Simulation summary

According to DD-r2SCAN, Ba on the Zr site (BaZr) in monoclinic zirconium dioxide (P2_1/c, No. 14) (total magnetic moment 0 μB for q = 0 and 1 μB for q = -1) (remark: one charge is never the lowest (negative U)) has an E(0/-) - E_VBM of 1.98 eV and an E_CBM - E(0/-) of 4.03 eV.
At the r²SCAN level, an added Be atom in hafnium diboride (HfB2) (P6/mmm, No. 191) (kick-out configuration on an B site) shows a μ(Be) of 0 μB, a trace of the relaxation volume tensor of 16.3 Å3 and a minimum Be-B distance of 1.92 Å.
According to LAK on r2SCAN geometries, an O atom (bonded to 1 In and 2 Zn; 3.61 Å from the defect) at interstitial H (charge -1; as H on metal; nearest metals In at 1.8 Å, Zn at 2.5 Å, Zn at 2.6 Å, Zn at 2.7 Å and Zn at 3.2 Å) in amorphous indium zinc oxide with an atomic In:Zn ratio of 1:3 (remark: such values missed their lab check; a learned potential made the glass; usually not the lowest form at this charge) has an oxygen-17 quadrupolar coupling C_Q of 4.12 MHz.
At the RPBE on rescaled r2SCAN geometries level, a free-standing 0.73 nm thick (100) film of PtAl (P213) (6 atomic layers, both faces Al/Pt-terminated and cut 0.92 Å above the next Al/Pt layer, with 4.2 H atoms/nm² adsorbed in an ordered layer on the top face, 300 K, current along the more conductive in-plane <100> axis) (remark: not checked against measurements) shows a ballistic conductance normalised to width of 3.63 G₀/nm, a G_ballistic/A of 0.379 ×10¹⁵ S/m², a bulk-normalized ballistic conductance per area of 1.63, a conductivity normalised by its bulk value at the same constant τ of 1.52 and a ballistic conductance relative to the clean film along the same crystal direction of 0.791.
At the PBEsol on HSE06 geometries level, a Be–O defect pair (Be_Si–O_i) in 4H-silicon carbide (P6_3mc, No. 186) (4H polytype, charge -1, spin 1/2, on the quasi-cubic site of Si, about Cs symmetry, nucleus: C with 1 O at 1.36 Å and 2 Si at 1.81 Å, with the most spin) shows a carbon-13 contact hyperfine coupling of 52.7 MHz, a dipolar part of the ¹³C hyperfine interaction, (A∥ − A_iso)/2 of 59.5 MHz and a ∫(ρ↑ − ρ↓) dV over the atom's Voronoi cell of 0.599 electrons.
According to RPBE-D3(0) on r2SCAN+rVV10 geometries, one NO molecule on free-standing graphene with a six-atom hole (one ring) whose 6 rim atoms are replaced by O (remark: r2SCAN+rVV10 missed its lab check on the few such cases measured) has an adsorption energy (in its physisorption well on the way in, negative if bound) of -0.154 eV and an adsorption energy (in its physisorption well on the way out, negative if bound) of -0.084 eV.
At the rev-vdW-DF2 on r2SCAN+rVV10 geometries level, the reaction S-S + HBr → S-Br + H-S of one molecule with one S-S bond in a-GeS2 (min. found across such bonds) (remark: barely checked against measurements; a learned potential made the glass; probably about 0.2 eV too low, to judge by coupled cluster on molecules) shows a transition state energy E_TS (referenced to the free gas and pristine glass) of 0.46 eV.
According to LAK with a full core hole on r2SCAN geometries, the mean spectrum of 8 random O atoms in amorphous In-Ga oxide (In:Ga = 1:1) (defect-free, quenched sample 6, 1 eV broadening, energy scale calibrated to ZnO's measured peak) (remark: such values missed their lab check; a learned potential made the glass) has an O K-edge onset energy (σ = 0.25 Mb) of 531.95 eV, a spectral centroid E_c of the oxygen K-edge absorption in the range 528 to 548 eV of 538.40 eV, an O K-edge XAS peak position (1st of 2 peaks) of 534.1 eV and an O K-edge NEXAFS peak energy (2nd peak out of 2) of 536.4 eV.